At the rev-vdW-DF2//r2SCAN+rVV10 level, the etch step (*Si)2(*SiCl)Si• + CH2F2(g) → (*Si)2(*SiCl)SiF + CH2F(g) (the dangling bond taking F from CH2F2) on (2×1)-reconstructed Si(100) surface with each dimer atom capped by a single Cl (supercell cross-section 1.18 nm²) (remark: not checked against measurements) shows an adsorption energy before reaction (negative if bound) of -0.19 eV, a reaction energy (from the separated reactants to the separated products) of -0.43 eV, a reaction energy (from the separated reactants to the adsorbed products, before desorption) of -0.56 eV and a desorption energy of the gaseous product of 0.13 eV.
At the rev-vdW-DF2//r2SCAN+rVV10 level, the reaction O-H* + SiHCl3 → O-SiCl3* + H2 (first ligand exchange) on α-cristobalite SiO2(101) with a single-silanol surface concentration of 4.9 × 10¹⁴ cm⁻² (slab area 1.63 nm² per cell) (remark: not checked against measurements) shows an adsorption energy before reaction (negative if bound) of -0.40 eV, a reaction energy (from the separated reactants to the separated products) of -1.17 eV, a reaction energy (from the separated reactants to the adsorbed products, before desorption) of -1.22 eV and a desorption energy of the gaseous product of 0.05 eV.